According to r2SCAN+rVV10, (2,4-dimethylpentadienyl)(ethylcyclopentadienyl)ruthenium adsorbed on a full inhibitor layer of butanal (bound by butanal → C4H7O* + ½ H2; 3.8 per nm²) on clean Ru(0001) (1.57 nm² cell) has a shortest H(molecule)–H(inhibitor) distance of 2.14 Å, a height of the precursor's Ru relative to the undisturbed layer's topmost non-H atom of 2.3 Å and a Bader charge of the adsorbate of 0.01 e.